DFT results

Formula, Space group, Case, Functional, Remark, Result
Mo-terminated A15 Mo3Si(001) / 4 atomic planes of hcp Ru(0001) / Mo-terminated A15 Mo3Si(001) junction, -, "written from the bottom layer up, lattice-matched with 4:15:4 surface cells, strains up to 1.4%, close-packed rows misoriented by 14° at the lower interface and 14° at the upper", LAK + Landauer transport, the same calculation in r2SCAN missed its lab check on sharp joins of pure metals; an idealized interface, specific resistance 2.37 fΩ m²; electron reflection coefficient R (mean) 66.0 %; conductance per area from the Landauer formula 0.2779 ×10¹⁵ S/m²
cubic Rh, Fm-3m, "γ-line for a rigid shift of 1/6[11-2] on the (111) plane, second-layer slip adjacent to an intrinsic SF, as for deformation twinning", DFT-r2SCAN, -, magnitude of the slip vector 1.552 angstrom
aqueous 1:1 reaction between [TiO(OH)4]²⁻ and neutral C2H2O4 yielding [TiO(C2O4)(OH)2]²⁻ with loss of 2 H2O, -, "ligand, in any protonation state: oxalate", LC-ωPBE-D3(BJ)/SMD//B3LYP-D4 with no outer waters, "not checked against measurements, and ωB97M-V/SMD's mean absolute error on binding constants is 8.1 log units", logarithm of the equilibrium constant (log_10 K) at 25 °C 28.8
single Na impurity atom in glassy SiOₓ with x = 1.75, -, "charge state +1, averaged over cells", RPA on r²SCAN's orbitals, not checked against measurements; the glass is a bond-switching model; from 1 of 2 cells, shift relative to r2SCAN in the migration barrier over 10 Å from the lowest site 0.04 eV
a-InGaO (In:Ga = 1:2), -, "O atom (bonded to 3 Ga at 1.91 to 1.93 Å), defect-free, melt-quenched sample 2", r²SCAN with semicore states, such values missed their lab check; a learned potential made the glass, C_Q(¹⁷O) 5.69 MHz
gas-phase dissociative electron attachment e⁻ + Mo(MeCp)(CO)2 → Mo(MeCp)(CO)⁻ + CO, -, -, r²SCAN-D4//ωB97X-D3(BJ), not checked against measurements; a ground state's spin is unsure, thermodynamic threshold (T = 0 K) 1.50 eV
thiophene adsorbed on bare Cu(111), -, "coverage 1.14 per nm², intact", vdW-DF2, the same calculation in r2SCAN+rVV10 missed its lab check, "energy of adsorption, negative when adsorption is favorable -0.44 eV"
gas-phase ion-pair formation e⁻ + Ir(hfac)(cod) → Ir(hfac)⁻ + cod⁺ + e⁻, -, "cod: 1,5-cyclooctadiene, hfac: hexafluoroacetylacetonato", B2GP-PLYP-D3(BJ)//ωB97X-D3(BJ), not checked against measurements; the double hybrid and the other functionals disagree, thermodynamic threshold (T = 0 K) 12.56 eV